First-principles data

uncovered (111) face of platinum, surface Pt atom (bonded to 9 Pt, and to F of the adsorbate; 0.1 Å above the adsorbate-free surface's top heavy atom; one of 2 alike) beside reacted NF3 (split into FN (on Pt) and 2 × F (on Pt)), at a coverage of 0.94/nm² by RPBE ΔSCF on r²SCAN+rVV10 geometries (remark: its lab check passed, but had no case like this; other products may be lower) → BE(Pt 4f7/2) relative to the Fermi edge with single-line experimental calibration 71.43 eV, Pt 4f7/2 core-level shift with respect to the substrate line 0.36 eV